formula, space group, functional, remark, formation energy from the elements [eV per atom]
monoclinic BaO3Sb, C2/m, DFT (PBEsol), -, -2.16
orthorhombic AgAu5Cu, Imm2, DFT (PBEsol), -, -0.02
monoclinic ReS6V2, Cm, rVV10, -, -0.93
monoclinic Mg3S2Se, Cc, TM, -, -1.39
Au2AsPS8, P-4, DFT (PBEsol), -, 0.02
rhombohedral Pd2RuSc4Zn, R-3m, r²SCAN+rVV10, -, -0.74
trigonal NbSe8Ti3, P-3m1, BEEF-vdW, doubtful: it includes the strain energy of another functional's geometry, -1.01
monoclinic Ta6W, C2/m, SevenNet-l3i5 (machine-learned potential), -, -0.03
orthorhombic Ag2CuInS4, Ama2, vdW-DF-cx, doubtful: it includes the strain energy of another functional's geometry, -0.27
tetragonal GeRbTe2, I4/mcm, PET-OMat-S (machine-learned potential), -, -0.48
trigonal CuNi2Ti3, P-3m1, DFT (PBEsol), -, -0.27
BaAgF6, C2/m, DFT (PBEsol), -, -2.03